Calculated properties

* delafossite YCuO2 [R-3m, #166], point defect H_O, 1 out of 14: r2SCAN meta-GGA (remark: doubtful: the moment doesn't fit the electron count, so bands are partly filled on this k-mesh) net spin magnetic moment per cell 0.556 μ_B, highest spin moment of any atom 0.012 μ_B
* Ba3Y4O9 [R3, #146], point defect Au_Y (site 4 of 4), 25% Au-doped: GGA-PBEsol lattice constant a 5.988 angstrom
* Mn2Fe2Co [Fmmm, #69], (010) facet, 7.9 Å thin film: HSE06 hybrid DFT (remark: doubtful: it includes the strain energy of another functional's geometry) surface formation energy 1.6 J m-2
* ZrTi3Se8 [P2/m, #10]: MS1 calculated bandgap energy 0.0 eV
* Y5Bi4S [I4/m, #87]: r²SCAN+SOC mean density of states in a window of roughly ±0.2 eV centred on EF 0.255 states/eV per atom
* Cr3C [Pnma, #62], (010) facet, 16.5 Å thin film: GGA-PBEsol work function 4.2 eV
* SrPb4S5 [Immm, #71]: BEEF-vdW cell volume per atom 28 Å3/atom
* InAl4P3Sb2 [R3m], Ga substituting for In, 1 in 4: evGW0@PBEsol calculated widest gap in the density of states around EF 0.983 eV, calculated E_gap (HOMO-LUMO) 0.983 eV